Computed values

According to ωB97M-V//r²SCAN+rVV10, the reaction O-H* + HfCp(NMe2)3 → O-Hf(C5H5)(NMe2)2* + HNMe2 (HfCp(NMe2)3 = (cyclopentadienyl)tris(dimethylamido)hafnium) at a full inhibitor layer of ethanethiol (bound by EtSH + OH* → C2H5S* + H2O; 3.3 per nm²), less one molecule per cell, on a-HfO$_2$ (6.7 OH/nm²) (1.19 nm² of surface per supercell) (remark: not checked against measurements; a lower path may exist; one patch of a glass that a learned potential made) has a transition-state energy (relative to the separated reactants) of 0.02 eV, an activation barrier (from the adsorbed state) of 1.42 eV and a shift of the transition-state energy by the inhibitor (inhibited less uninhibited surface, each at its best site) of 1.83 eV. At the r²SCAN-D4//ωB97X-D3(BJ) level, the reactant complex (RC) for the ligand-exchange reaction PtCl₂(CO)₂ + SiH₃N(CH₃)₂ → Pt(N(CH₃)₂)Cl(CO)₂ + SiH₃Cl in the gas phase (singlet) (remark: not checked against measurements) shows an enthalpy at 298 K relative to the separated reactants of -27.4 kJ/mol.